Task: estimate the r²SCAN+rVV10 result for Yb(IO3)3·2H2O (P-1).
Answer: slope of Eg versus pressure 13.2 meV/GPa, computed ∂Eg/∂(ln V) -0.42 eV, computed direct band gap deformation potential ∂Eg,dir/∂ln V -0.43 eV, fractional change in magnetic moment per fractional change in volume 0.00 and bulk modulus 31.6 GPa

Q: What does DFT-r2SCAN give for CsK2Ho(PO4)2 (P-3m1) (remark: 4f levels left out)?
A: The slope of Eg versus pressure is 108 meV/GPa, the computed ∂Eg/∂(ln V) is -6.09 eV, the computed direct band gap deformation potential ∂Eg,dir/∂ln V is -6.03 eV and the bulk modulus is 56.4 GPa.

Task: estimate the r²SCAN+rVV10 result for KAlTe2 (potassium aluminum telluride) (I4/mcm).
Answer: slope of Eg versus pressure -30.5 meV/GPa, computed ∂Eg/∂(ln V) 0.71 eV, computed direct band gap deformation potential ∂Eg,dir/∂ln V 0.08 eV and bulk modulus 23.3 GPa

Q: What does DFT-r2SCAN give for tau-ZrH2P2O8?
A: The slope of Eg versus pressure is 74.6 meV/GPa, the computed ∂Eg/∂(ln V) is -5.12 eV, the computed direct band gap deformation potential ∂Eg,dir/∂ln V is -5.38 eV and the bulk modulus is 68.6 GPa.